formula	space group	case	method	remark	result
Zr4AuGa	P4/mcc	neutral vacant Zr site, 24-atom simulation cell, with respect to the elemental phases	r2SCAN+D3(BJ)-ATM	doubtful: it includes the strain energy of another functional's geometry	formation energy 3.14 eV
potassium germyl	P2_1/m	-	DFT (PBEsol)	-	transverse speed of sound in a polycrystal 1.868 km/s; elastic Debye temperature 245.0 K
CaCuP2	-	(100) film, roughly 10 angstroms thick, using the ordered phase's crystallographic axes, outermost calcium atoms replaced by strontium	hybrid DFT (HSE06)	-	work function 3.66 eV
ZrTeS4	C2/m	-	PET-MAD-S 1.6+D3(BJ) (machine-learned potential)	-	lowest optical phonon at the zone centre (negative if imaginary) 31.57 cm⁻¹
LaPd2Ga	R-3m	-	r2SCAN+SOC	-	density of states within about 0.2 eV of the Fermi level 0.518 states/eV per atom; mean Fermi velocity 5.394 10⁵ m/s
CaPtAs	P-6m2	neutral Pt-on-As antisite, 24-atom cell, from the pure elements	rMS-RPBEl	doubtful: it includes the strain energy of another functional's geometry	formation energy 1.73 eV
(1 1 0) Y2SiSe surface	I4_1/amd	thickness t = 8.1 Å	DFT (PBEsol)	-	work function 3.65 eV
PbGeSe2	Cm	-	r2SCAN+rVV10	-	bulk modulus 28 GPa
In6GaAs2PSb4	Cm	-	DFT (r2SCAN)	-	volume 30.8 Å³/atom
L11 PtCu	R-3m	Cr substituting for Cu, 1 in 16	DFT (r2SCAN)	-	density of states within about 0.4 eV of the Fermi level 0.514 states/eV per atom; spin polarisation near the Fermi level 9.56 %; largest spin moment on one atom 3.315 μB
AlIn2Se3	P1	-	TM	-	theoretical smallest direct gap 1.285 eV
TeSe2	-	Po substituting for Te in a sheet, 1 out of 12	hybrid DFT (HSE06)	doubtful: the cells may differ in a second way, such as a distortion that only some of them made, so their differences needn't come from the stated change	electron affinity 3.75 eV